{"compound": "Bi2Te3-type In2Te3", "system": "uniaxial strain ∥ [0001]: +1.2%", "method": "HSE06+D3(BJ)", "N(E) within ~0.2 eV of E_F [states/eV per atom]": 0.163, "strain energy [meV per atom]": 0.614, "σ (uniaxial, tension positive) [GPa]": 0.534}
{"compound": "LaIrGa5", "space_group": "P4/mmm, tetragonal", "system": "using the LaCoGa5 cell parameters", "method": "GGA-PBEsol", "N(E) within ~0.2 eV of E_F [states/eV per atom]": 0.294}
{"compound": "HfTiSi2C4", "space_group": "P3m1, trigonal", "method": "AM05", "V/N [A^3/atom]": 12}
{"compound": "LaSeO3F", "space_group": "P-1", "method": "HSE", "calculated band gap [eV]": 5.7}
{"compound": "CaGa2S3Se", "space_group": "P1, triclinic", "method": "DFT-LDA", "heat of formation [eV/atom]": -1.2}
{"compound": "MgHfPd2", "space_group": "Fm-3m, cubic", "method": "PET-OMAD-S (machine-learned potential)", "aggregate compressional wave velocity V_P [km/s]": 4.281, "transverse elastic wave velocity in the polycrystal [km/s]": 2.043, "Debye temperature Θ_D from the average sound velocity [K]": 267.6}
{"compound": "YCuIn", "space_group": "P-62m, hexagonal", "method": "r2SCAN+D3(BJ)", "V/N [A^3/atom]": 21}
{"compound": "CrW3Sb8", "space_group": "P422, tetragonal", "method": "PBEsol+DMFT", "remark": "not the ground state", "calculated band gap [eV]": 0.0}
{"compound": "Si2GeS6", "space_group": "Fdd2, orthorhombic", "method": "GAM", "remark": "doubtful", "hole eff. mass (directional harmonic avg.) [m₀]": 2.413}
{"compound": "BiAlO3", "space_group": "P4mm", "system": "at 10 GPa", "method": "HSE", "calculated lowest direct bandgap [eV]": 3.613}
{"compound": "BaZn2MgSi2O8", "space_group": "P-3, trigonal", "method": "GGA-PBEsol", "V/N [A^3/atom]": 12}
{"compound": "LaSc2In3N6", "space_group": "P3m1", "method": "r²SCAN", "effective mass of electrons [m₀]": 0.65}
{"compound": "fluorite-type PtAl2", "space_group": "Fm-3m, cubic", "system": "uniaxial strain ∥ [001]: -3.6%", "method": "HSE12s", "frequency of the lowest Γ-point optical mode (negative values denote imaginary frequencies) [cm^-1]": 239.0}
{"compound": "ZrB", "space_group": "Cmcm, orthorhombic", "method": "r2SCAN+SOC", "N(E) within ~0.4 eV of E_F [states/eV per atom]": 0.617}
{"compound": "TaAgAl", "space_group": "Imma, orthorhombic", "method": "rev-vdW-DF2", "N(E) within ~0.2 eV of E_F [states/eV per atom]": 0.516}
{"compound": "CsIF", "space_group": "I4/mmm", "method": "PET-MAD-S 1.6 (machine-learned potential)", "remark": "without LO-TO splitting", "maximum zone-center phonon frequency (no LO-TO splitting) [cm^-1]": 258}